Calculated properties

r2SCAN meta-GGA predicts that an O atom (bonded to 4 In; 3.52 Å from the defect) at an O vacancy holding two H (charge 0; as two H on metals; the missing O was bonded to 2 In and 2 Zn; nearest metals In at 1.9 Å, In at 2.2 Å, Zn at 2.3 Å, Zn at 2.3 Å and Ga at 3.4 Å) in amorphous InGaZnO4 with a low mass density of 5.24 g cm⁻³ (remark: such values missed their lab check; a learned potential made the glass) has a quadrupole coupling C_Q of ¹⁷O of -2.22 MHz and a field-gradient asymmetry η of 0.71.